Computed values

According to DFT-PBEsol, Ta substituting for Sc (next to 6 S) in Sc3GeS2 (P-3m1) (16.7% Ta) has a density of states within about 0.4 eV of the Fermi energy of 0.506 states/eV per atom.

According to HISS, CuSn$_2$ (#225) (remark: doubtful) has a density of states within about 0.4 eV of the Fermi energy of 0.445 states/eV per atom.

According to DFT-HSE06, Au$_6$Si (#123) has a density of states within about 0.4 eV of the Fermi energy of 0.273 states/eV per atom.

According to DFT-PBEsol, neutral antisite Ge on the Rh sublattice (GeRh) (11-fold site) in Ge$_2$Rh$_3$Zr (#194) (36-atom host supercell) has a density of states within about 0.4 eV of the Fermi energy of 0.433 states/eV per atom.

At the r2SCAN+D3(BJ) level, ordered Ba$_{0.5}$Sr$_{0.5}$GaAl (#99) shows a density of states within about 0.4 eV of the Fermi energy of 0.273 states/eV per atom.

At the DFT-PBEsol level, a neutral Ni monovacancy (VNi) in HfMoNiTi (#99) (32-atom host supercell) shows a density of states within about 0.4 eV of the Fermi energy of 0.895 states/eV per atom.

At the BEEF-vdW level, Ni substituting for Pd (NiPd) in Ir$_9$PdW$_2$ (#123) (1 out of 4) shows a density of states within about 0.4 eV of the Fermi energy of 0.741 states/eV per atom.

According to optB88-vdW, Bi substituting for Se (BiSe) (3-fold site) in ScSe$_5$ (#63) (1 out of 30) (remark: doubtful) has a density of states within about 0.4 eV of the Fermi energy of 0.206 states/eV per atom.

According to DFT-r2SCAN, Ca substituting for Mg (CaMg) (site 1 of 2) in HfMg$_3$Zr$_{12}$ (#123) (1 out of 6) has a density of states within about 0.4 eV of the Fermi energy of 1.115 states/eV per atom.

At the r2SCAN+rVV10 level, a neutral B interstitial in Ta7Cr (R-3m) (32-atom cell) shows a density of states within about 0.4 eV of the Fermi energy of 1.069 states/eV per atom.

According to HSE06+D3(BJ), a neutral N interstitial ($\mathrm{N_{i}}$) in Hf$_3$ScTe$_8$ (#12) (24-atom host supercell) has a density of states within about 0.4 eV of the Fermi energy of 0.303 states/eV per atom.

At the DFT-HSE06 level, CoCuAl (I4mm) shows a density of states within about 0.4 eV of the Fermi energy of 0.286 states/eV per atom.

According to DFT-r2SCAN, Ga substituting for Ge (GaGe) in Au$_7$Ge$_2$K$_4$ (#166) (1 out of 4) has a density of states within about 0.4 eV of the Fermi energy of 0.231 states/eV per atom.

According to DFT-HSE06, a neutral N monovacancy (VN) (next to 3 Mo and 1 W) in ordered TaW$_{1.5}$Mo$_{0.5}$N$_3$ (#156) (48-atom host supercell) has a density of states within about 0.4 eV of the Fermi energy of 0.404 states/eV per atom.

According to BEEF-vdW, a neutral Pd monovacancy (VPd) in Pd$_2$ScTi (#123) (32-atom host supercell) has a density of states within about 0.4 eV of the Fermi energy of 1.215 states/eV per atom.

At the DFT-r2SCAN level, a neutral B-on-Ni antisite in ScIr2NiB (P4/mmm) (30-atom cell) shows a density of states within about 0.4 eV of the Fermi energy of 0.301 states/eV per atom.

According to DFT-HSE06, a neutral Se monovacancy (VSe) (site 7 of 8) in ordered NbW$_{0.5}$Mo$_{0.5}$Se$_4$ (#1) (24-atom host supercell) (remark: doubtful: the average over energy may be far from the value at the Fermi level itself, and can even change the other way) has a density of states within about 0.4 eV of the Fermi energy of 0.189 states/eV per atom.

According to HSEsol, Au2Cu3InSn6 (Cm) has a density of states within about 0.4 eV of the Fermi energy of 0.298 states/eV per atom.

At the DFT-HSE06 level, Sc2RuNi (P4/mmm) shows a density of states within about 0.4 eV of the Fermi energy of 0.304 states/eV per atom.

At the OFR2 level, CrIr$_3$ (#221) (remark: doubtful: the average over energy may be far from the value at the Fermi level itself, and can even change the other way) shows a density of states within about 0.4 eV of the Fermi energy of 0.728 states/eV per atom and a spin polarization P close to the Fermi level of 36.63 %.

According to DFT-PBEsol, neutral antisite Rh on the Mn sublattice (RhMn) in a sheet of Mn$_3$RhTe$_8$ (36-atom host supercell) has a density of states within about 0.4 eV of the Fermi energy of 0.438 states/eV per atom, a spin polarization P close to the Fermi level of -5.23 %, a net spin magnetization integrated over the cell of 20.58 μB and a maximum local spin moment of 2.830 μB.

According to r2SCAN+SOC, Sn substituting for Si (SnSi) in ordered TiSi$_{0.5}$Ge$_{1.5}$ (#21) (1 out of 6) has a density of states within about 0.4 eV of the Fermi energy of 0.370 states/eV per atom.

According to DFT-HSE06, a neutral Al monovacancy (VAl) (site 3 of 4) in Al$_9$NbTi$_2$ (#71) (36-atom host supercell) has a density of states within about 0.4 eV of the Fermi energy of 0.330 states/eV per atom.

At the DFT-HSE06 level, a neutral La-on-Ca antisite in CaMg5La2 (C2/m) (32-atom cell) shows a density of states within about 0.4 eV of the Fermi energy of 0.662 states/eV per atom.